First-principles data

Q: What does PBEsol give for Zn5S4Se (Cm)?
A: The harmonic mean of the directional hole effective masses is 0.351 m0, the polycrystalline shear modulus in the Voigt-Reuss-Hill approximation is 33.37 GPa, the Young's modulus (Voigt–Reuss–Hill average) is 87.32 GPa, the Poisson's ratio (Hill) is 0.308 and the longitudinal sound velocity v_l (polycrystalline) is 5.191 km s⁻¹.

Q: What does SevenNet-l3i5 (machine-learned potential) give for a neutral O vacancy (site 2 of 4) in Ga2SiO5 (Pnma) (32-atom cell, from the pure elements)?
A: The ΔE_f is 4.65 eV.

Q: What does PBEsol give for MgZnGa4O8 (F-43m)?
A: The cell parameter a is 8.358 Å.

Q: What does PBEsol give for a freestanding sheet of B6C3SeS2 (remark: doubtful)?
A: The valence band maximum below the vacuum level is 4.80 eV.

Q: What does PBE+D3(BJ) give for a neutral Bi vacancy in Rb3Bi (P63/mmc) (24-atom cell, Rb-rich) (remark: doubtful: it includes the strain energy of another functional's geometry)?
A: The ΔE_f is 0.56 eV.

Q: What does PBE give for a neutral C vacancy (VC) (site 2 of 5) in Ge2Si3C5 (P3m1) (40-atom cell, from the pure elements)?
A: The ΔE_f is 1.89 eV.

Task: estimate the r²SCAN+D3(BJ) result for Bi substituting for Sn (BiSn) in SnSi5C6 (R3) (1 in 4) (remark: doubtful: it includes the strain energy of another functional's geometry).
Answer: substitutional energy 3.55 eV

Task: estimate the LDA result for the (100) rutile VO2 surface (P42/mnm) (11.3 Å film).
Answer: average nearest-neighbor distance ⟨d_NN⟩ 1.817 Å and height difference between the highest and lowest nuclei in the film 10.98 Å

Task: estimate the r2SCAN result for NbMoSe2Te2 (P-6m2).
Answer: density of electronic states g(E) within roughly 0.4 eV on either side of the Fermi level 0.494 states/eV per atom

Task: estimate the HSE06 result for Zn4Te3S (P-43m).
Answer: computed energy band gap 2.06 eV

Task: estimate the PBE+D3(BJ) result for InGa5Se6 (Cm).
Answer: ΔH_f -0.55 eV atom⁻¹

Task: estimate the rev-vdW-DF2 result for NbMoAl10 (R-3) (remark: doubtful: it includes the strain energy of another functional's geometry).
Answer: ΔH_f -0.23 eV atom⁻¹

Task: estimate the HSE06 result for a neutral S vacancy (VS) in Hg2SSe (P3m1) (36-atom cell).
Answer: computed max. energy gap near E_F 0.639 eV and computed E_LUMO − E_HOMO 0.639 eV

Task: estimate the r2SCAN result for the (110) orthorhombic AgInS2 surface (10.6 Å film).
Answer: electron affinity χ 4.91 eV

Task: estimate the LDA result for PbSi5Ge3C3 (Cm) (remark: doubtful: it includes the strain energy of another functional's geometry).
Answer: mixing energy relative to PbSi5Ge6 and PbSi5C6 in the Cm structure 287.4 meV per atom

Q: What does r2SCAN give for the (100) MgZnO2 surface (Cmmm) (7.8 Å film)?
A: The γ_surf is 3.17 J m-2.